Calculated properties

With MACE-MPA-0 (machine-learned potential), we obtain for TaMo in Pm-3m, no. 221 an alloy formation energy referenced to the Im-3m phases of molybdenum and tantalum of -191.3 meV/atom.